When indium-site molybdenum (Mo_{In}) in Al7InN8 [Cm] (ordered alloy) is calculated with HSE06, the full width at half maximum of the emission band at 300 K for electron capture at charge +2 is 0.67 eV.
When aluminum-site antimony (Sb_{Al}) in AlAs4In3 [P-43m] (ordered alloy) is calculated with HSE06, the emission linewidth at 300 K for hole capture by the +1 charge state is 0.26 eV.
We ran HSE06 on oxygen-site phosphorus (P_{O}) in wurtzite BeO (remark: not checked against measurements) and found that its full width at half maximum of the emission band at 300 K for electron capture at charge 0 is 0.85 eV.
When carbon-site cobalt (Co_{C}) in 4H-CSi (Wyckoff 2a site, 4-fold coordinated by Si, mean neighbour distance 1.89 Å) is calculated with HSE06 (remark: a charge may not be stable; this method missed its lab check on levels), the emission linewidth at 300 K for hole capture by the 0 charge state is 0.48 eV.
When silicon-site erbium (Er_{Si}) in zinc-blende GeSi is calculated with HSE06 (remark: not converged with the cell's size; a charge may not be stable; not checked against measurements), the full width at half maximum of the emission band at 300 K for electron capture at charge 0 is 0.31 eV.
When indium-site iridium (Ir_{In}) in bixbyite In2O3 (Wyckoff 8a site, 6-fold coordinated by O, mean neighbour distance 2.18 Å) is calculated with DD-RSH-CAM (remark: a lower state may be missing), the full width at half maximum of the emission band at 300 K for electron capture at charge +2 is 0.62 eV.
We ran DD-RSH-CAM on silicon-site zirconium (Zr_{Si}) in α-N4Si3 (Wyckoff position 6c, coordinated by 4 N at an average distance of 1.74 Å) and found that its emission linewidth at 300 K for hole capture by the -1 charge state is 0.68 eV.
When fluorine-site sulfur (S_{F}) in rutile F2Mg [P42/mnm] is calculated with DD-RSH-CAM (remark: this method missed its lab check on levels), the emission linewidth at 300 K for hole capture by the -1 charge state is 0.88 eV.
We ran DD-RSH-CAM on hafnium-site arsenic (As_{Hf}) in CdI2-type HfS2 (remark: may be too shallow; a less sure level; this method missed its lab check on levels) and found that its full width at half maximum of the emission band at 300 K for electron capture at charge 0 is 0.35 eV.
We ran DD-RSH-CAM on H on O's site in cubic SrTiO3 [Pm-3m] (remark: this method missed its lab check on levels) and found that its emission linewidth at 300 K for hole capture by the 0 charge state is 0.63 eV.
We ran HSE06 on gallium-site lithium (Li_{Ga}) in beta-Ga2O3 (4i Wyckoff site, 4 O neighbours, mean distance 1.85 Å) (remark: a lower state may be missing) and found that its full width at half maximum of the emission band at 300 K for electron capture at charge -1 is 0.75 eV.
When aluminum-site chromium (Cr_{Al}) in Al2MgO4 spinel is calculated with DD-RSH-CAM (remark: this method missed its lab check on levels), the emission linewidth at 300 K for hole capture by the -1 charge state is 0.91 eV.
When silicon at an interstitial site (Si_{i}) in cubic diamond (C) is calculated with DD-RSH-CAM (remark: a lower state may be missing; not converged with the cell's size; this method missed its lab check on levels), the emission linewidth at 300 K for hole capture by the -1 charge state is 0.39 eV.
When nickel at an interstitial site (Ni_{i}) in B4C [Cm] is calculated with HSE06 (remark: a lower state may be missing; this method missed its lab check on levels), the full width at half maximum of the emission band at 300 K for electron capture at charge +1 is 0.34 eV.
We ran HSE06 on titanium-site iron (Fe_{Ti}) in tetragonal perovskite BaO3Ti (remark: the perfect host is probably unstable at 0 K; this method missed its lab check on levels) and found that its emission linewidth at 300 K for hole capture by the -2 charge state is 0.66 eV.
We ran DD-RSH-CAM on zinc-site lead (Pb_{Zn}) in GaInO4Zn [R3m] (remark: a charge may not be stable) and found that its emission linewidth at 300 K for hole capture by the +1 charge state is 0.69 eV.